crystal & symmetry & case & method & weighted surface energy of the Wulff shape [J/m²] & Wulff area fraction of the main facet family [%] & ECS flatness & equilibrium crystal shape (ECS) elongation & equilibrium morphology sphericity & formation energy E_f of 5 nm NPs [eV atom⁻¹] \\
\hline
CsCuZn12Al2 & P-62m & - & r²SCAN+rVV10 & 0.60 & 48 & 2.02 & 1 & 0.83 & 0.072 \\
CsBaTa3Ru8In2Sn5 & Pmm2 & - & r²SCAN+rVV10 & 0.44 & 77 & 6.83 & 1.01 & 0.52 & -0.194 \\
trigonal Mg2Nb2C & P-3m1 & face: (0 0 1) & r2SCAN meta-GGA & 1.21 & 49 & 2.1 & 1 & 0.80 & -0.099 \\
orthorhombic KTlLa2Th2Ti2O12 & Pmma & - & r2SCAN meta-GGA & 0.28 & 74 & 6.57 & 1 & 0.55 & -3.345 \\